Compound & Method & Remark & Density [g/cm^3] \\
\hline
amorphous Ni-Si-Cu (28 at.% Si and 9 at.% Cu, balance Ni) & r²SCAN & a learned potential made the glass; some cells are partly ordered & 7.64 \\